Calculated properties

wurtzite-derived cadmium germanium nitride was studied in DFT-r2SCAN, where its average vibrational frequency of the cadmium atoms equals 127 1/cm, its average vibrational frequency of the germanium atoms equals 275 1/cm and its average vibrational frequency of the nitrogen atoms equals 561 1/cm. ZnGaSnSb3 (Imm2) was studied in r²SCAN+rVV10, where its Zn a-axis RMS displacement at 298 K equals 0.129 Å, its square root of the b-axis mean-square displacement of Zn at 298 K equals 0.119 Å, its root mean square atomic displacement (Zn, ∥ c, 298 K) equals 0.127 Å, its Ga a-axis RMS displacement at 298 K equals 0.109 Å, its square root of the b-axis mean-square displacement of Ga at 298 K equals 0.119 Å and its root mean square atomic displacement (Ga, ∥ c, 298 K) equals 0.117 Å. Within DFT-r2SCAN, KV3O8 (P21/m) is found to have a highest lattice vibrational frequency of 1074 1/cm, a maximum longitudinal phonon frequency at the Gamma point of 1074 1/cm, a mean vibrational frequency of 399 1/cm, an equivalent Debye temperature for the first phonon frequency moment of 765 K, a maximum phonon gap width Δω_max of 175 1/cm and a vibrational energy at 0 K of 74.1 meV per atom. Within HSE06+SOC, conduction-band electrons in cadmium polonide (CdPo) (No. 216) is found to have a Seebeck coefficient α for a doping density of 1e+18/cm³ at 900 K of -54 uV/K and a Seebeck coefficient α for a doping density of 1e+19/cm³ at 900 K of -84 uV/K. Conduction-band electrons in yttrium disulfide (YS2) (No. 12) was studied in r²SCAN+SOC, where its Seebeck coefficient α for a doping density of 1e+18/cm³ at room temperature equals -425 uV/K, its Seebeck coefficient α for a doping density of 1e+19/cm³ at room temperature equals -233 uV/K, its Seebeck coefficient α for a doping density of 1e+20/cm³ at room temperature equals -83 uV/K and its Seebeck coefficient α for a doping density of 1e+21/cm³ at room temperature equals -52 uV/K. Within r²SCAN+U, HoCu3Fe4O12 (Im-3) is found to have an enthalpy of formation of -1.6 eV atom⁻¹. Within r²SCAN+rVV10, palladous bromide (PdBr2) (No. 15) is found to have a one-dimensional rms displacement of Pd atoms at 0 K of 0.044 Å and a one-dimensional rms displacement of Br atoms at 0 K of 0.051 Å. VRh intermetallic (No. 65) was studied in DFT-r2SCAN, where its vibrational contribution to the free energy at 50 K equals 36 meV per atom, its vibrational contribution to the free energy at 100 K equals 34 meV per atom, its vibrational contribution to the free energy at 200 K equals 19 meV per atom, its vibrational contribution to the free energy at 298 K equals -6 meV per atom, its vibrational contribution to the free energy at 600 K equals -125 meV per atom and its vibrational contribution to the free energy at 1000 K equals -342 meV per atom.